First-principles data

We ran HSE on InGa2AlO6 (space group C2/c) and found that its computed E_g is 3.84 eV.

We ran r²SCAN on tetragonal Ba1 Cu9 Ge4 (space group I4/mcm, No. 140) and found that its enthalpy of formation is -0.16 eV/atom.

When orthorhombic Al3 Pd5 (space group Pbam, No. 55) is calculated with r²SCAN, for the best-conducting or the mean polarisation (remark: above a zero of ε1 at 4.09 eV that is too damped to count), the lowest plasmon energy (best-conducting or mean polarization) is 17.97 eV.

We ran r²SCAN+rVV10 on the (211) surface of CaAg2O4 (space group I41/a) and found that its ionization potential is 5.39 eV.

We ran r²SCAN+U on tetragonal Fe2 O6 W1 (space group P4₂/mnm, No. 136) and found that its Λ_50 (r2SCAN+U phonon BTE, 300 K) is 27.6 nm, its four-phonon scattering fraction for heat-carrying modes at 300 K from the Boltzmann transport equation with r2SCAN+U is 10.1 % and its normalised phonon thermal conductivity κ_ph/κ_ph,bulk at grain size d = 50 nm and T = 300 K (r2SCAN+U) is 58.9 %.

We ran r²SCAN on NaAuIn2 (space group Cmcm) and found that its mass density is 8.08 g/cm3, its signed distance to the hull of all other phases (positive above) is -45 meV atom⁻¹, its E_coh is 2.70 eV/atom and its DOS at the Fermi level is 0.32 per eV per atom.

We ran r²SCAN+rVV10 on trigonal Hf1 Te10 Ti4 (space group P3̄m1, No. 164) and found that its B_0 is 30 GPa.

When orthorhombic Ba1 Co1 O5 Sm2 (space group Imm2, No. 44) (temperature: 300) is calculated with Boltzmann equation in r²SCAN+U, the mean relative phonon linewidth at 300 K (BTE, r2SCAN+U) is 5.02 % and the relative contribution of phonon coherences to the lattice thermal conductivity at 300 K (BTE, r2SCAN+U) is 20.35 %.